Calculated properties

| Compound | Space group | System | Functional | Remark | Formation energy E_f [eV] |
|---|---|---|---|---|---|
| NaHgSe | C2/m | neutral vacancy on the Hg sublattice (V_Hg), 24 atoms per supercell, pure elements as reference | HSE06 hybrid DFT | doubtful: the cell, or its vacuum, may be too small for this result | 1.06 |